First-principles data

- Mg3CdTe4 in P-43m, Sc on Mg's site, an ordered alloy: HSE06 (remark: spin-orbit coupling matters here, and is left out; less sure for a partly filled d or f shell; the host's gap may be too narrow; this method missed its lab check) transition level above valence band (+1/0) 2.15 eV, transition level below conduction band (+1/0) 0.61 eV
- Ge4Se3S in P-1, N on Se's site, an ordered alloy, on the 2i site with 3 Ge neighbours at a mean 2.56 Å: r2SCAN+rVV10 with HSE06 band edges (remark: a further charge may be stable; this method missed its lab check) highest stable charge 0.00 e, lowest stable charge -1 e
- InGaZnO₄ (amorphous, surface OH: 6.9 nm⁻²), band of the Si-N stretch of N bonded to two C and Si (mixed with the symmetric N-C stretch of CH3 bonded to N; one mode per cell) at the reacting site before the step O-H* + O-SiMe2(NMe2)* → (O)2SiMe2* + HNMe2 (earlier: SiMe2(NMe2)2 binds at O-H and loses NMe2 as HNMe2), 1.2 nm² cell: r2SCAN+rVV10 (remark: one small patch, and a learned potential made the glass) mean length of the stretching bonds 1.783 Å, Cartesian force constant between the bond's two atoms (along the bond) 14.3 eV/Å², share of the named motion in the band 48 %
- orthorhombic Hf₀.₅Zr₀.₅O₂(100)/amorphous SiO₂ stack, Hf atom (bonded to 5 O at 1.97 to 2.24 Å and 1 N at 2.16 Å; bonded to the added N; 1.5 Å into the orthorhombic Hf0.5Zr0.5O2 from the interface) at an O vacancy with added N (charge +3; spin moment 2 μB; 0.1 Å into the orthorhombic Hf0.5Zr0.5O2 from the interface) in a stack: HSE06 ΔSCF (remark: atoms' shifts narrowly missed their lab check; one small model of the interface; the alloy is an ordered stand-in; the mean of any spin-split line; includes a wider rearrangement of the stack; atoms move off their sites; the frozen core made Hf's shifts 21% too large in test molecules) core-level Hf 4f binding-energy shift (relative to the mean line inside the orthorhombic Hf0.5Zr0.5O2 without the defect) 0.74 eV
- cubic gallium monophosphide, Agᵢ migration, path: the lowest for long-range travel, charge +1: HSE06 (remark: a rival form or path lies close; not checked against measurements) lowest principal value of the saddle's elastic dipole less the ground state's orientation average (positive if it expands the crystal) -1.7 eV, middle principal value of the saddle's elastic dipole less the ground state's orientation average (positive if it expands the crystal) 3.4 eV, highest principal value of the saddle's elastic dipole less the ground state's orientation average (positive if it expands the crystal) 3.4 eV
- B diffusion along the coincidence interface of Mo(110) with Si-terminated 3C-SiC(111), matched at 6:5 surface cells, rotated by 19.5°, SiC strained by 2.3% and 0.2%: r²SCAN (remark: this method missed its lab check; an idealized interface; some host atoms leave their sites in the lowest form) segregation energy from its most stable site in bulk Mo (negative if bound) -2.12 eV
- gaseous AsCl2(NEt2), name: dichloro(diethylamino)arsine: G0W0@ωB97X-D3(BJ)//ωB97X-D3(BJ) (remark: not checked against measurements) binding energy of occupied level 21 (counted from the highest, with levels of like energy grouped) 28.5 eV
- Hf₂Si₂O₅N₂ in the amorphous state, reaction Si-O + NH3 → Si-NH2 + H-O of one molecule with one Si-O bond, at one 1.61 Å bond picked for a low transition state, with the attacked Si bonded to 3 O and 1 N, and the leaving O to 1 Si and 1 Hf at an angle of 166° to the bond: transition-state theory on r2SCAN+rVV10 (remark: not checked against measurements; a learned potential made the glass; other bonds change too; may be several orders of magnitude too high; the search is unsure in glasses with a metal; the highest of 2 saddles; the attacked bond doesn't fully break; a higher saddle may lie on the way; no tunnelling or back reaction) log10 of the rate per bond in s⁻¹ (in equilibrium with the gas at 1 bar, 25 °C) -6.8